First-principles data

CuScSnTeSe2 (No. 63) by r²SCAN → formation energy from the elements -0.86 eV/atom
C17H17N3OS (No. 2) by r²SCAN+rVV10 → formation energy from the elements -0.04 eV/atom
Sc3Au3Sb4 (No. 220) by r²SCAN → formation energy from the elements -0.68 eV/atom
YMg3Ag (P21/m) by r²SCAN → formation energy from the elements -0.15 eV/atom
Cs2VCl3F (No. 71) by r²SCAN+U+rVV10 → formation energy from the elements -2.27 eV/atom
Th4Sb3N4 (No. 38) by r²SCAN → formation energy from the elements -1.60 eV/atom
K3NaU2Se6 (C2/m) by r²SCAN+rVV10 → formation energy from the elements -1.60 eV/atom
KTlGeSe2S (C2/m) by r²SCAN+rVV10 → formation energy from the elements -0.76 eV/atom
Zr2As2TeSe (Imm2) by r²SCAN → formation energy from the elements -1.11 eV/atom
Zn3InGaO6 (No. 8) by r²SCAN → formation energy from the elements -1.79 eV/atom
La6Ge2BiTe3 (No. 12) by r²SCAN+rVV10 → formation energy from the elements -1.54 eV/atom
SrAgAuZn (R3m) by r²SCAN → formation energy from the elements -0.43 eV/atom